Calculated properties

With ωB97M-V/C-PCM//B3LYP-D4, we obtain for NH3-assisted hydrolysis of the Si–O bond in the SiO2 cluster model Si(OSiH3)3-OH in aqueous solution (3 additional explicit water molecules, 1 M etchant, associative mechanism) (remark: this method missed its lab check) a free energy of the product complex with respect to the isolated reactants at 25 °C of 19.1 kJ/mol. Calculations on interstitial H next to interstitial O in HfO2 (Pca21) (charge -3, C1 symmetry, local vibrational mode: the 2nd highest of 4) with r2SCAN meta-GGA yield a harmonic vibrational frequency of 1296 cm⁻¹, a harmonic vibrational frequency (96-site supercell, single k-point) of 1300 cm⁻¹ and a wavenumber ν̃ in the harmonic approximation for ²H on the defect's H site of 936 cm⁻¹. Calculations on the reaction O-H* + InMe3 → O-InMe2* + CH4 (first ligand exchange) on GaAs(110) with Ga-OH and As-H surface groups, one on each top Ga and As atom (1.35 nm² surface cell) with r2SCAN+rVV10 yield a ZPE contribution to the surface reaction barrier E_a, referenced to the adsorbed reactant of -0.12 eV, a zero-point vibrational energy (ZPVE) correction to the TS energy, relative to the separated reactants of -0.04 eV, a change in zero-point energy on adsorption, before reaction of 0.09 eV and a zero-point energy correction to the reaction energy from the separated reactants to the separated products of 0.05 eV. Calculations on a Nb atom (bonded to 5 Cl, and to O of the surface) of intact adsorbed NbCl5 on (0001)-oriented α-Al2O3 with its surface hydroxylated to 15.3 bridging OH per nm² (θ = 0.73 nm⁻²) with r2SCAN on r2SCAN+rVV10 geometries (remark: a bond of the surface opens; less sure, as electrons probably drifted into a level that the hole pulls down) yield a Bader atomic charge q(Nb) in the core-hole final state, hole charge counted of 2.21 e and a Bader electron gain ΔN of the adsorbate in response to core ionization (overestimates the transferred charge) of 0.46. With rev-vdW-DF2, we obtain for H abstraction from the hfac ligand, Ir(hfac)(CO)2* → Ir(CF3C(O)CC(CF3)O)(CO)2* + H*, on B-covered Ir(211) (2.2 nm⁻²) (1.82 nm² cell, hfac: hexafluoroacetylacetonate) a length of the breaking C-H bond in the transition state of 1.51 Å, a modulus of the imaginary harmonic frequency of the transition structure on a rigid slab of 845 cm⁻¹, a Q_ads^TS (Bader, net) of -0.54 e and a ZPE(TS) − ZPE(reactant state) of -0.22 eV. Calculations on the band of the symmetric C-H stretch of CH3 bonded to O (the lower in wavenumber of 2 such; one mode per cell) at the reacting site after the step O-H* + O-Hf(OMe)3* → (O)2Hf(OMe)2* + MeOH (earlier: Hf(OMe)4 monomer binds at O-H and loses OMe as MeOH) on OH-terminated amorphous SiO2 (4.1 OH nm⁻²) (cell area 1.5 nm²) with r2SCAN+rVV10 (remark: such values missed their lab check in r2SCAN+rVV10; one small patch, and a learned potential made the glass; the product may have lower forms) yield a harmonic frequency of 2937 cm⁻¹, a Morse-estimated fundamental ν_01 of 2806 cm⁻¹ and a harmonic band position after H → D exchange of 2108 cm⁻¹. With DFT-LDA, we obtain for perovskite KTaO3 ((111) film at +2% biaxial strain, space group Cm, pseudocubic axes a ≤ b ≤ c) (remark: not checked against measurements; functionals disagree on how polar it is; the cell is polar, so this may be a frozen ferroelectric's response; the soft mode is very sensitive to the pseudopotentials) an ionic polarization P_ion (nominal charges) of 2.0 μC cm⁻². Calculations on an O atom (of a hydroxyl; neighbours Ga at 2.01 Å (which has 5 O), In at 2.18 Å (6 O), In at 2.38 Å (6 O); H at 0.972 Å; 0.97 Å from the defect) at interstitial H (charge +1; as a hydroxyl; nearest metals Ga at 2.5 Å, In at 2.6 Å, In at 2.8 Å, In at 2.8 Å and In at 3.1 Å) in non-crystalline In–Ga–Zn oxide with [In]:[Ga]:[Zn] = 2:3:1 (broadened by 1 eV, energy scale aligned to the experimental peak of ZnO) with LAK with a full core hole on r2SCAN geometries (remark: such values missed their lab check; a learned potential made the glass) yield a leading-edge position of the O K-edge XAS at σ_abs = 0.25 Mb of 533.90 eV, an intensity-weighted mean energy of the O K-edge absorption (528–548 eV) of 539.47 eV, a photon energy of the 1st of 2 absorption maxima at the oxygen K edge of 536.1 eV and an O K-edge absorption peak energy (2nd of 2 peaks) of 541.1 eV. With PBEsol with a finer k-mesh on r2SCAN+rVV10 geometries, we obtain for a short-circuited capacitor of orthorhombic Pca2_1 Hf0.5Zr0.5O2(001) with ZrN(001) electrodes (d = 8 cation planes, ordered cation sublattice, B1-phase ZrN strained to be commensurate with the film, one domain, abrupt junctions, P referred to the cubic fluorite parent phase) (remark: the same calculation in HSE06 missed its lab check) an electron Schottky barrier height with polarization pointing away from the interface of 1.02 eV, an electron injection barrier at the electrode to which the polarization points of 1.00 eV, a hole barrier height for polarization directed away from the interface of 3.03 eV and a φ_Bp at the interface where P points from the film into the electrode of 3.04 eV. Calculations on a Zn atom (bonded to 4 O; 2.58 Å from the defect) at interstitial H (charge -1; as a hydroxyl; nearest metals In at 2.6 Å, Zn at 2.6 Å, In at 2.6 Å, In at 2.9 Å and Zn at 2.9 Å) in amorphous indium zinc oxide with an atomic In:Zn ratio of 1:1 with r2SCAN meta-GGA (remark: not checked against measurements; a learned potential made the glass; metals trap two of the electrons, and in HSE06 such forms are almost never as stable as charge +1; includes a lasting rearrangement of the glass; without the cell's charged background, about 0.2 eV higher per unit of positive charge; with the core hole its sign may differ) yield an initial-state Zn 1s core-level binding energy shift relative to the Zn average in the defect-free film of 0.12 eV and an initial-state Zn 1s core-level binding energy shift relative to the same atom in the defect-free structure of 0.10 eV. Calculations on Al diffusion via vacancies in Ru2Al3 (I4/mmm, No. 139) (diffusion of the material's own atoms) with optB86b-vdW on r2SCAN geometries (remark: not checked against measurements; an upper bound; activation energies built on it missed their lab check) yield an activation energy for migration within the (001) plane of 0.77 eV and an upper bound on the migration barrier for three-dimensional diffusion of 3.24 eV. With r2SCAN meta-GGA, we obtain for an O atom (bonded to 3 In; 2.69 Å from the defect) at interstitial H (charge -1; as a hydroxyl; nearest metals In at 2.6 Å, In at 2.7 Å, In at 2.9 Å, In at 3.2 Å and In at 3.2 Å) in amorphous In2O3 (remark: such values missed their lab check; a learned potential made the glass; metals trap two of the electrons, and in HSE06 such forms are almost never as stable as charge +1; includes a lasting rearrangement of the glass) a ¹⁷O NMR quadrupolar coupling parameter C_Q of 3.85 MHz and an asymmetry η_Q of the quadrupole coupling tensor of 0.80.